First-principles data

RuBa3P3 (space group Pnma, No. 62) / r2SCAN / net magnetic moment μ 0.0 μ_B/atom
SbF3 (space group Ama2) / r2SCAN+rVV10 / net magnetic moment μ 0.0 μ_B/atom
IrGdO3 (space group Pnma, No. 62) / r2SCAN / net magnetic moment μ 0.0 μ_B/atom
SnIn2Ba2N4 (space group P4/mmm, No. 123) / r2SCAN (remark: the magnetic order is undecided) / net magnetic moment μ 0.1 μ_B/atom